PBEsol run on Ba2AlSnAs (space group P21/m) finished: enthalpy of formation = -0.73 eV per atom
r2SCAN run on Rb2NaMgF6 (space group Fm-3m), Li substituting for Mg, 1 in 4 finished: substitution energy = 6.35 eV
PET-OMAD-S (machine-learned potential) run on hexagonal pentatitanium trisilicide, silver atom occupying a silicon lattice site, site fraction 1/12 finished: substitution energy = 2.99 eV
BEEF-vdW run on Co₂Ni (space group I4₁/amd, No. 141), (001)-oriented surface, film 20.7 angstroms in thickness finished: magnetization M = 1.33 μB per atom
vdW-DF-C09 run on MgLa₂HfO₆ (space group R3̄, No. 148), (112̄0)-oriented surface, film 11.4 angstroms in thickness finished: calculated VBM–CBM gap = 3.91 eV
rVV10 run on HfSe3 (space group P21/m), Bi substituting for Se (site 2 of 3), 1 in 24 finished: density of states N(E) averaged over approximately EF ± 0.4 eV = 0.230 states/eV per atom
HSE12 run on Zn₂OS (space group I4̄2d, No. 122), (110)-oriented surface, film 7.0 angstroms in thickness finished: calculated direct band gap = 3.383 eV
HSE06 run on Y8As3Te4Se (space group R-3m), neutral As vacancy, 32-atom cell, from the pure elements (remark: doubtful: it includes the strain energy of another functional's geometry) finished: formation enthalpy = 4.46 eV